monoclinic VSrF₄ (space group C2/c) by r²SCAN+U -> magnetic moment per atom 0.00 μB per atom
TiRhPdGe (space group I-4m2) by r2SCAN -> magnetic moment per atom 0.00 μB per atom
cubic MoLiFr₂I₆ (space group Fm-3m) by r²SCAN+U+rVV10 -> magnetic moment per atom 0.00 μB per atom
Li2Mn5O10 (space group P-1) by r²SCAN+U -> magnetic moment per atom 0.00 μB per atom
tetragonal Pt₂NiCo (space group P4/mmm) by r2SCAN -> magnetic moment per atom 0.95 μB per atom
Nb6MnAl (space group Pm-3) by r2SCAN -> magnetic moment per atom 0.05 μB per atom
tetragonal Ni₄CoSc₅ (space group P4/mmm) by r2SCAN -> magnetic moment per atom 0.00 μB per atom
tetragonal CuNi₄ (space group I4/m) by r2SCAN -> magnetic moment per atom 0.52 μB per atom
orthorhombic InMnBa₂Se₅ (space group Cmc2₁) by r²SCAN+rVV10 -> magnetic moment per atom 0.44 μB per atom
hexagonal Zn₃Cu₂Gd (space group P6/mmm) by r2SCAN -> magnetic moment per atom 0.00 μB per atom
orthorhombic VSc₃C₄ (space group Immm) by r2SCAN -> magnetic moment per atom 0.00 μB per atom
cubic SnPd₆Ca₁₂ (space group Im-3) by r2SCAN -> magnetic moment per atom 0.07 μB per atom
orthorhombic Co₃Mn₂Ge (space group Cmmm) by r2SCAN -> magnetic moment per atom 1.56 μB per atom
Pu2MnSi2 (space group C2/m) by r2SCAN -> magnetic moment per atom 1.50 μB per atom
tetragonal Cu₂BiGdO₂S₂ (space group P4mm) by r2SCAN -> magnetic moment per atom 0.00 μB per atom
monoclinic AgMnS₂O₈ (space group C2/m) by r²SCAN+U -> magnetic moment per atom 0.00 μB per atom